Computed values

| compound | case | functional | remark | ²⁹Si a$_{iso}$ [MHz] | b(²⁹Si) (A∥ = a + 2b) [MHz] |
|---|---|---|---|---|---|
| Si | Co$_\text{i}$ center, charge +1, spin 1, about Td symmetry, nucleus: Si with 4 Si at 2.35 to 2.39 Å and 1 Co at 2.43 Å, 2.43 Å from the atom with the most spin, mean of 4 alike | r²SCAN on HSE06 geometries | the isotropic part lacks core polarization | -11.5 | 1.78 |
| 4H-SiC | Cr$_\text{Si}$ center, 4H polytype, charge -1, spin 3/2, on the quasi-cubic site of Si, about Cs symmetry, nucleus: Si with 4 C at 1.85 to 1.91 Å, 3.12 Å from the atom with the most spin, mean of 2 alike | r²SCAN on HSE06 geometries | the isotropic part lacks core polarization | -11.5 | -0.69 |